Simulation summary

In-Ga-Zn oxide (amorphous, 1:3:6 metal atomic ratio), H atom (neighbours Zn at 1.64 Å (which has 3 O), Zn at 1.68 Å (3 O); nearest O at 2.85 and 2.92 Å) at an O vacancy holding two H (charge +1; as two H on metals; the missing O was bonded to 4 Zn; nearest metals Zn at 1.8 Å, Zn at 2.1 Å, Zn at 2.5 Å, Zn at 2.8 Å and Ga at 3.4 Å)
functional: HSE06 on r2SCAN geometries
remark: a learned potential made the glass; the structure isn't a minimum in HSE06; this form is never the stable one in HSE06
local s spin magnetization inside the PAW sphere: 0.001 electrons

LaBr⁺ → La⁺ + Br in the gas phase
functional: ωB97M-V//ωB97X-D3(BJ)
remark: not checked against measurements; includes a large, rough spin-orbit shift; an atom's spin-orbit lowering may be too small
fragmentation energy at 0 K: 4.25 eV

EtSH adsorbed on a free monolayer of h-BN, coverage 0.74 × 10¹⁴ cm⁻², molecular state
functional: ωB97M-V//r2SCAN+rVV10
remark: not checked against measurements
adsorption energy E_ads (negative = exothermic): -0.36 eV

random bcc W0.833Ti0.167 at a shear displacement of b/2 on the (110) plane (b = 1/2[1-11]), in the absence of segregation
functional: r2SCAN
remark: not checked against measurements
generalized stacking fault energy (GSFE): 1708 mJ/m²

free-standing HfO2 slab (parent phase: polar orthorhombic Pca21, orientation: (101), cation layers: 8), polar axis [001], NH3-covered surfaces (1 NH3/36 Å² each)
functional: r2SCAN on r2SCAN+rVV10 geometries
remark: not checked against measurements
bulk energy of the parent phase with respect to monoclinic P21/c bulk: 61.7 meV per cation

hydroxylated (101) face of α-cristobalite (SiO2) bearing 4.9 Q³ silanols per nm², etch step (*O)2Si(OH)2 + HF(g) → (*O)SiF(OH)2 + *OH (HF breaking the Si-O back bond; once the site has reacted with 1 H2O), periodic slab with a lateral area of 1.63 nm²
functional: r2SCAN+rVV10
ZPE(TS) − ZPE(adsorbed reactant): -0.03 eV
ZPE(TS) − ZPE(separated reactants): 0.06 eV
ZPE correction to the reactant adsorption energy: 0.09 eV
ZPE correction to the reaction energy (separated reactants → product): 0.12 eV

adsorbed CH3CC on Si-terminated TaSi2(10-12)
functional: rev-vdW-DF2
sum of net atomic Bader charges over the adsorbate: -2.27 e
adsorption-induced work function change at a coverage of one adsorbate per 1.53 nm²: -0.20 eV
largest harmonic frequency of the adsorbed species: 3003 cm-1

Al2Ti (space group Cmmm, No. 65), vacancy-mediated Al self-diffusion jump, migration between Al sites from Wyckoff position 2d to 4j, jump length 2.86 Å, vector (0.5, -0.17, 0) in lattice coordinates, a < b setting
functional: RPBE
remark: not checked against measurements
migration barrier: 0.97 eV
backward hop barrier: 1.45 eV

clean Ru(0001), reaction [C6H15O3Si]* + Hf(NEtMe)4 → NEtMe* + [C6H15O3Si]Hf(NEtMe)3* (Hf(NEtMe)4 = tetrakis(ethylmethylamido)hafnium) at a full inhibitor layer of trimethoxy(propyl)silane (bound by Si(nPr)(OMe)3 → SiC6H15O3* + ½ H2; 1.9 per nm²), lateral cell area: 1.57 nm²
functional: r2SCAN+rVV10
reacting Hf-O distance at the transition state: 2.34 angstrom
reacting Hf-N distance at the transition state: 2.80 angstrom
reacting N-Ru distance at the transition state: 2.28 angstrom

bare beta-Ga2O3(010), reaction Ga* + Hacac(g) → Ga(acac)* + H* (on O) at a top Ga atom (originally bonded to 3 O), lateral cell area of 1.37 nm²
functional: HSE06-D3(BJ)//r2SCAN+rVV10
remark: not checked against measurements; the surface is metastable, as it has a lower form
reaction energy of ligand uptake: -3.24 eV

In-Ga-Zn oxide (amorphous, 5:1:3 metal atomic ratio), O atom (neighbours Ga at 1.87 Å (which has 4 O), Zn at 1.88 Å (3 O), Zn at 1.91 Å (4 O); 2.86 Å from the defect) at an O vacancy (charge +2; the missing O was bonded to 2 In and 2 Zn; nearest metals In at 2.4 Å, Zn at 2.5 Å, Zn at 2.5 Å, In at 2.7 Å and Zn at 3.0 Å)
functional: r2SCAN with a full core hole
remark: such values missed their lab check; a learned potential made the glass
chemical shift of the O K absorption edge onset vs. the same atom with the defect absent: -0.11 eV
O K-edge XAS centroid shift vs. the same atom in the defect-free structure: 0.03 eV

ZnO, Na-on-Zn substitution, N_defect = 1e20 cm^-3, charge state -1, free-carrier scattering omitted
functional: PBEsol (partly with r2SCAN force constants) + T-matrix and Boltzmann transport
remark: the same calculation in r2SCAN missed its lab check on dopants that give free carriers
mean inverse phonon lifetime at 1.5 THz from the defect mass difference alone: 0.36 ns⁻¹
mean inverse phonon lifetime at 2 THz from the defect mass difference alone: 1.1 ns⁻¹
mean inverse phonon lifetime at 3 THz from the defect mass difference alone: 10 ns⁻¹
mean inverse phonon lifetime at 4 THz from the defect mass difference alone: 28 ns⁻¹